- amorphous ternary oxide containing indium and zinc in a mole ratio of 2 to 1, In atom (bonded to 5 O at 2.05 to 2.34 Å), quenched structure 8, no defects: LAK on r²SCAN geometries (remark: such values missed their lab check, which had only other elements; a learned potential made the glass) ¹¹⁵In quadrupolar coupling constant C_Q -245 MHz
- amorphous In-Zn oxide (In:Zn = 5:1), In atom (with a share of the trapped electrons; neighbours O at 2.19, 2.25, 2.26 and 2.29 Å; nearest metal In at 2.95 Å; 4.56 Å from the defect) at an O vacancy holding one H (charge -1; as H on metal; the missing O was bonded to 3 In; nearest metals In at 1.8 Å, In at 2.1 Å, In at 2.4 Å, In at 3.4 Å and In at 3.6 Å): DFT-r2SCAN (remark: such values missed their lab check, which had only other elements; a learned potential made the glass; it may ionize in a larger cell; metals trap two of the electrons, and in HSE06 such forms are almost never as stable as charge +1) ¹¹⁵In quadrupolar coupling constant C_Q -215 MHz, asymmetry parameter of the nuclear quadrupole interaction 0.22